Sr2MnHfO6 in C2/m was studied in r2SCAN+U, where its magnitude of m_s(Mn) with SOC equals 2.57 Bohr magnetons. KCu2H3 in Cmcm, orthorhombic was studied in r2SCAN, where its enthalpy of formation equals -0.09 eV/atom.